First-principles data

* fourfold vacancy beside Ti in polar HfO2 at Δμ(O) = −3 eV: VASP (PBEsol, Makov-Payne) (remark: Fermi level 2 eV below the conduction edge) formation energy E_f 2.50 eV